Simulation summary

We ran PBEsol on HSE06 geometries on the La-O pair (La<sub>Al</sub>–O<sub>i</sub>) in sapphire (Al<sub>2</sub>O<sub>3</sub>) (charge -1, spin 1/2, about C1 symmetry, nucleus: Al with 6 O at 1.80 to 2.05 Å, 2.41 Å from the atom with the most spin) (remark: this charge is never the stable one; the isotropic part lacks core polarization) and found that its a<sub>iso</sub>(²⁷Al) is -10.5 MHz and its ²⁷Al dipolar hyperfine coupling b (A<sub>∥</sub> = a<sub>iso</sub> + 2b) is 1.06 MHz.

When the Be-vacancy pair (Be<sub>Al</sub>–V<sub>N</sub>) in AlN (charge -1, spin 1/2, about Cs symmetry, nucleus: Al with 3 N at 1.92 to 1.96 Å, 2.98 Å from the atom with the most spin, mean of 2 alike) is calculated with HSE06 (remark: the isotropic part lacks core polarization), the a<sub>iso</sub>(²⁷Al) is 85.2 MHz and the ²⁷Al dipolar hyperfine coupling b (A<sub>∥</sub> = a<sub>iso</sub> + 2b) is 14.1 MHz.